NH2/NH-terminated amorphous Si3N4 (4.3 NH2/nm², 4.3 NH/nm²), reaction N-H* + Ta(NtBu)(NMe2)3 → N-Ta(NtBu)(NMe2)2* + HNMe2 (Ta(NtBu)(NMe2)3 = (tert-butylimido)tris(dimethylamido)tantalum), 1.16 nm² surface unit cell, gas-phase pressure of 10 Pa | transition-state theory on r2SCAN+rVV10 (remark: this method missed its lab check on sticking probabilities; crowded by its periodic images; its edge-sharing tetrahedra may be unusually reactive; one patch of a glass that a learned potential made; the slab has a lower form) | log10 of the net rate per site in s⁻¹ at 150 °C, ignoring competing reactions: 3.0 | log10 of the net rate per site in s⁻¹ at 250 °C, ignoring competing reactions: 1.6 | log10 of the net rate per site in s⁻¹ at 350 °C, ignoring competing reactions: 0.7 | log10 of the net rate per site in s⁻¹ at 450 °C, ignoring competing reactions: 0.0
bare W(110) slab, reaction [C2H3O2]* + Mo(NtBu)2(NMe2)2 → NMe2* + [C2H3O2]Mo(NtBu)2(NMe2)* (Mo(NtBu)2(NMe2)2 = bis(tert-butylimido)bis(dimethylamido)molybdenum) at a full inhibitor layer of acetic acid (bound by AcOH → C2H3O2* + ½ H2; 7.4 per nm²), 1.48 nm² surface unit cell, gas-phase pressure of 10 Pa | transition-state theory on r2SCAN+rVV10 (remark: not checked against measurements; from a constrained structure, not a true saddle; the final products' energy is unknown; with estimated vibrations) | log10 of the net rate per site in s⁻¹ at 150 °C, ignoring competing reactions: -84.5 | log10 of the net rate per site in s⁻¹ at 250 °C, ignoring competing reactions: -69.6 | log10 of the net rate per site in s⁻¹ at 350 °C, ignoring competing reactions: -59.5
bare Ru(0001) slab, reaction Hf(MeCp)2Me(OMe) → C14H19HfO* + H* (by C-H scission; Hf(MeCp)2Me(OMe) = methoxo(methyl)bis(methylcyclopentadienyl)hafnium) at a full inhibitor layer of acetic acid (bound by AcOH → C2H3O2* + ½ H2; 7.6 per nm²), less one molecule per cell,, 1.57 nm² surface unit cell, gas-phase pressure of 10 Pa | transition-state theory on rev-vdW-DF2//r2SCAN+rVV10 (remark: not checked against measurements; a product has no bond to the surface, and might desorb; assumes that the H is carried off; with estimated vibrations) | log10 of the net rate per site in s⁻¹ at 150 °C, ignoring competing reactions: -21.0 | log10 of the net rate per site in s⁻¹ at 250 °C, ignoring competing reactions: -17.9 | log10 of the net rate per site in s⁻¹ at 350 °C, ignoring competing reactions: -15.7
amorphous SiO2 with 4.1 OH/nm², reaction O-H* + HfCp(NMe2)3 → O-Hf(C5H5)(NMe2)2* + HNMe2 (HfCp(NMe2)3 = (cyclopentadienyl)tris(dimethylamido)hafnium) at a full inhibitor layer of (dimethylamino)trimethylsilane (bound by SiMe3(NMe2) + H* → SiC3H9* + C2H7N; 2.8 per nm²), 1.45 nm² surface unit cell, gas-phase pressure of 10 Pa | transition-state theory on r2SCAN+rVV10 (remark: not checked against measurements; a spectator ligand has slipped on or left its metal; from a constrained structure, not a true saddle; one patch of a glass that a learned potential made; the slab has a lower form; with estimated vibrations) | log10 of the net rate per site in s⁻¹ at 150 °C, ignoring competing reactions: -25.3 | log10 of the net rate per site in s⁻¹ at 250 °C, ignoring competing reactions: -21.4 | log10 of the net rate per site in s⁻¹ at 350 °C, ignoring competing reactions: -18.8